| Formula | System | Theory | Remark | Result |
|---|---|---|---|---|
| CH₂CHC surface species on an Al₃Ta(110) slab with aluminum termination | - | optB88-vdW//rev-vdW-DF2 | the same calculation in rev-vdW-DF2 missed its lab check | formation energy (against CH4(g) and H2(g)) 3.44 eV |
| N–Ne pair (neutral atoms, isolated) | lowest electronic state found, relative to the separate atoms | scalar-relativistic CCSD(T) | not checked against measurements | interaction energy (2.2 Å apart) 0.269 eV; interaction energy (2.4 Å apart) 0.112 eV; interaction energy (2.6 Å apart) 0.043 eV |
| a single Ru adatom on Cu(111) with a quarter monolayer of I | - | r²SCAN+rVV10 | this method missed its lab check on metal adatoms; the adatom is metastable, as it's lower once it enters or rearranges the surface; functionals disagree on its spin; the added element's arrangement is assumed | adsorption energy from the free atom (negative if bound) -4.211 eV |
| F_i in a melt-quenched a-InGaZnO₄ model, dT/dt = -3 K/ps during the quench | at a site where it rests at charge -1 as a fluoride ion, with F bonded to In at 2.15 Å, In at 2.24 Å, In at 2.29 Å, Fermi level at the conduction band minimum, against ½F2 | HISS | a learned potential made the glass; not checked against measurements; one site in one model | formation energy (charge -1) -3.71 eV |
| Mo(110) surface with a 1/2 ML (2×1) oxygen overlayer in threefold sites | surface Mo atom (bonded to O and 10 Mo, and to N of the adsorbate; 1.1 Å below the adsorbate-free surface's top heavy atom) beside intact adsorbed pyridine, coverage 0.89 per nm² | RPBE ΔSCF on r²SCAN+rVV10 geometries | its lab check passed, but had no case like this | core-level Mo 3d5/2 binding energy (from the Fermi level, calibrated to one measured line) 228.06 eV; core-level Mo 3d5/2 binding-energy shift (relative to the substrate's own line) 0.17 eV |
| Si₀.₅Ge₀.₅(100)(2×1) with one H per dimer atom, after H-to-F exchange of 4.9 H/nm² | 1.23 nm² cell | r²SCAN+rVV10 | a rebuilt layer, which a real surface needn't reach; from a provisional projection; one random arrangement of the alloy | mean F-Si ICOHP (added F bonded to 1 Si) -8.46 eV; mean F-Si bond order ICOBI (added F bonded to 1 Si) 0.68 |
| gaseous RhCp(CO)(SMe2) | name: carbonyl(cyclopentadienyl)(dimethyl sulfide)rhodium | binary-encounter-Bethe (BEB) theory on Hartree-Fock orbitals with an ωB97M-V threshold | not checked against measurements; Hartree-Fock's electronic state may differ from DFT's | total electron-impact ionization cross section at 8 eV 0.397 Å²; total electron-impact ionization cross section at 10 eV 1.20 Å²; total electron-impact ionization cross section at 12 eV 2.58 Å²; total electron-impact ionization cross section at 15 eV 5.06 Å²; total electron-impact ionization cross section at 20 eV 10.5 Å²; total electron-impact ionization cross section at 30 eV 19.1 Å² |
| tetragonal SrTiO₃(001) exposing a bare SrO surface plane | etch step CH2F2(g) → CH2F (on 1 O and 1 Sr) + F (on 2 Sr) (CH2F2 breaking its C-F bond), 1.21 nm² cell | RPBE//r²SCAN+rVV10 | not checked against measurements | adsorption energy before reaction (negative if bound) -0.08 eV; reaction energy (from the separated reactants to the product) -2.06 eV |
| a-InGaZnO (In:Ga:Zn = 1:2:1) | Ga atom (bonded to 4 O; 3.54 Å from the defect) at an O vacancy holding one H (charge +1; as H on metal; the missing O was bonded to 3 Ga; nearest metals Ga at 1.7 Å, Ga at 2.7 Å, Zn at 3.2 Å, Ga at 3.3 Å and Zn at 3.5 Å) | LAK on r²SCAN geometries | such values missed their lab check; a learned potential made the glass | quadrupole coupling C_Q of ⁷¹Ga -21.8 MHz |
| antipolar orthorhombic (Pbca) HfO2 with Mo on 6.25% of the cation sites and compensating vacancies on 3.12% of the cation sites | stress-free, one quasi-random Hf29Mo2O64 cell | r²SCAN+rVV10 | - | mean Bader charge of Mo 2.83 e; mean Bader charge of Hf 2.73 e; mean Bader charge of O -1.32 e |
| a-HfSiO₄ | reaction Hf-O + NH3 → Hf-NH2 + H-O of one molecule with one Hf-O bond, at one 1.93 Å bond picked for a low transition state, with the attacked Hf bonded to 6 O, and the leaving O to 2 Hf at an angle of 144° to the bond | r²SCAN+rVV10 | barely checked against measurements; a learned potential made the glass; other bonds change too; probably about 0.2 eV too low, to judge by coupled cluster on molecules; the search is unsure in glasses with a metal; includes the molecule's move from another atom, where it may react more easily; the attacked bond doesn't fully break | activation barrier (from the molecule's lowest state beside the bond) 0.43 eV |
| O–Sb pair (neutral atoms, isolated) | lowest electronic state found, relative to the separate atoms | scalar-relativistic ωB97M-V | not checked against measurements | interaction energy (0.5 Å apart) 835.2 eV; interaction energy (0.6 Å apart) 469.6 eV; interaction energy (0.7 Å apart) 277.3 eV; interaction energy (0.8 Å apart) 171.3 eV; interaction energy (0.9 Å apart) 108.9 eV; interaction energy (1 Å apart) 68.09 eV |
| hydroxylated monoclinic HfO₂(-111) surface (2.3 terminal OH/nm², 2.3 bridging OH/nm²) | Se atom (in HSe; bonded to H, and to Hf of the surface; accepting an H bond from O) of reacted H2Se (split into HSe (on Hf) and H (on O)), coverage 0.76 per nm² | r²SCAN ΔSCF on r²SCAN+rVV10 geometries | not checked against measurements; other products may be lower | core-level Se 3d5/2 binding-energy shift (relative to Se bonded to 2 H in gaseous H2Se) -3.47 eV; initial-state part of the Se 3d5/2 shift (relative to Se bonded to 2 H in gaseous H2Se) -1.37 eV; final-state (screening) part of the Se 3d5/2 shift (relative to Se bonded to 2 H in gaseous H2Se) -2.10 eV |
| the aqueous cleavage of the Si-C bond of Si(OSiH3)2(OH)-CH3 (a cluster model of a low-k organosilicate) by HF2⁻ | 3 further explicit waters, etchant at 1 mol/L, an alternative to the lowest path found, associative path | r²SCAN-D4/SMD//B3LYP-D4 | this method missed its lab check | Gibbs energy barrier at 25 °C (largest rise from the reactants or any minimum reached first) 146.3 kJ/mol |
| L12 CuAu₃ | averaged over orientations, single crystal with fully diffuse surfaces | r²SCAN + spin-orbit coupling + a Boltzmann size-effect model | not checked against measurements; its bulk resistivity comes from a calculation that missed its lab check | thin-film resistivity at 295 K (5 nm thick) 16.3 μΩ cm; thin-film resistivity at 295 K (10 nm thick) 11.6 μΩ cm; thin-film resistivity at 295 K (20 nm thick) 8.90 μΩ cm; thin-film resistivity at 295 K (50 nm thick) 7.19 μΩ cm |
| gaseous indium tribromide (InBr3) | In atom (bonded to 3 Br), isolated molecule | r²SCAN ΔSCF on r²SCAN+rVV10 geometries | its lab check passed, but lacked some of these elements | core-level In 3d5/2 binding-energy shift (relative to In bonded to 3 C in gaseous InMe3) 2.44 eV; initial-state part of the In 3d5/2 shift (relative to In bonded to 3 C in gaseous InMe3) 2.63 eV; final-state (screening) part of the In 3d5/2 shift (relative to In bonded to 3 C in gaseous InMe3) -0.19 eV |
| rutile GeO₂ | Ni_Ge center, in its lowest form at each charge | DD-r²SCAN | the supercell may bias an open shell's anisotropy; not checked against measurements | slope of the formation energy with tensile biaxial strain in the (001) plane (charge -1, Fermi level at the valence band top) -100 meV/%; slope of the formation energy with tensile strain under uniaxial stress along [100] (charge -1, Fermi level at the valence band top) -26 meV/% |
| the Al adatom on Al-terminated θ-CuAl2(110) | top atoms shifted to the lowest form found in the cut's own cell | r²SCAN + transition-state theory with r²SCAN vibrations | this method missed its lab check on pure metals' adatoms | log10 of the defect's own diffusion coefficient in cm²/s at 300 °C (across [1-11]) -6.1; log10 of the surface mass-transport diffusivity δD in cm³/s at 100 °C (across [1-11], stoichiometric crystal) -21.6; log10 of the surface mass-transport diffusivity δD in cm³/s at 300 °C (across [1-11], stoichiometric crystal) -17.5; log10 of the surface mass-transport diffusivity δD in cm³/s at 400 °C (across [1-11], stoichiometric crystal) -16.4 |
| Zn–Br pair (neutral atoms, isolated) | lowest electronic state found, head-on collision, by centre-of-mass energy | scalar-relativistic MP2 | not checked against measurements | distance of closest approach (at 1000 eV) 0.589 Å; distance of closest approach (at 3000 eV) 0.4093 Å |
| bare Co(0001) surface | band of the antisymmetric C-H stretch of CH3 bonded to C (2 modes per cell) at the reacting site after the step EtSH → SEt* + H* (EtSH dissociates at a bond to H), 0.8 nm² cell | PBEsol | not checked against measurements; the product may have lower forms | infrared intensity (per cell, field normal to the surface) 4.0 km/mol |
| amorphous InGaO_x (In/Ga = 1/5) | O atom (bonded to 3 In and 1 Ga; to 2 In and 1 Ga without the defect; 2.48 Å from the defect) at interstitial H (charge -1; as H on metal; nearest metals Ga at 1.6 Å, In at 2.5 Å, Ga at 3.0 Å, Ga at 3.2 Å and Ga at 3.5 Å) | r²SCAN | such values missed their lab check; a learned potential made the glass; usually not the lowest form at this charge | quadrupole coupling C_Q of ¹⁷O 1.49 MHz; field-gradient asymmetry η 0.70 |
| Si₄O₅N₂/Si(001) | Si atom (bonded to 2 O at 1.63 to 1.64 Å, 1 N at 1.72 Å and 1 Si at 2.52 Å; 1.4 Å from the defect's centre; 3.7 Å into the amorphous Si4O5N2 from the interface) at an O vacancy (charge 0; 4.8 Å into the amorphous Si4O5N2 from the interface) in a stack | HSE06 ΔSCF | atoms' shifts narrowly missed their lab check; one small model of the interface; the frozen core made Si's shifts 12% too large in test molecules | core-level Si 2p binding-energy shift (relative to the same atom without the defect) -0.61 eV |
| Ta(110)-supported Au3 cluster | lowest form found, unreacted with the surface | PBEsol | the same calculation in r2SCAN+rVV10 missed its lab check | binding energy per atom against isolated adatoms (positive if bound) 0.00 eV; energy to detach one atom as an isolated adatom 0.03 eV; energy per atom relative to the bulk metal -0.85 eV; binding energy per atom against free atoms (positive if bound) 4.58 eV |
| amorphous MoO₃ with 4.1 × 10¹⁴ OH/cm² (model of Mo native oxide) | reaction O-H* + Si(nPr)(OMe)3 → O-Si(nPr)(OMe)2* + MeOH (Si(nPr)(OMe)3 = trimethoxy(propyl)silane), 1.46 nm² cell, gas at 10 Pa | transition-state theory on r²SCAN+rVV10 | this method missed its lab check on sticking probabilities; a lower path may exist; one patch of a glass that a learned potential made | log10 of the net rate per site in s⁻¹, ignoring competing reactions (150 °C) -3.2; log10 of the net rate per site in s⁻¹, ignoring competing reactions (250 °C) -3.3; log10 of the net rate per site in s⁻¹, ignoring competing reactions (350 °C) -3.4; log10 of the net rate per site in s⁻¹, ignoring competing reactions (450 °C) -3.4 |